Within r²SCAN on r²SCAN+rVV10 geometries, a freestanding ZrO2 membrane with (011) faces and 8 cation layers, derived from the polar oIII polymorph (Pca2_1) (polar c axis, coverage of 1 H2O per 38 Å² on each face) (remark: the same calculation in r2SCAN+rVV10 missed its lab check; includes the effect of the field from its faces' net charge; it may have no barrier to the lower form; rough, as the bare film leaves this phase; only metastable) is found to have an adsorption energy per H2O relative to the bare film (negative if favorable) of -0.903 eV.
Within r²SCAN+rVV10, a free-standing (011) film of 5 cation layers cut from polar orthorhombic (Pmn21) HfO2 (indexed on a 3.4 × 5.1 × 3.8 Å cell, with 2 H2O taken up on each face per 43 Å² cell, faces named by its polarization as cut) (remark: this method missed its lab check; the film left that phase as it relaxed, and what it became depends on the search; rough, as the bare film leaves this phase) is found to have an adsorption energy per H2O relative to the bare film (negative if favorable) of -1.577 eV.
Within r²SCAN on r²SCAN+rVV10 geometries, a freestanding Hf0.5Zr0.5O2 membrane with (011) faces and 8 cation layers, derived from the polar oIII polymorph (Pca2_1) (polar axis c, Hf and Zr in alternate planes, at -1.5% biaxial strain, with 1 × (OH⁻ added on the positive face and H⁺ added on the negative face) per 36 Å² cell) (remark: not checked against measurements; rough, as the bare film leaves this phase) is found to have a ΔE per surface charge pair added by H2O uptake, vs. the bare slab (negative if favorable) of -0.908 eV.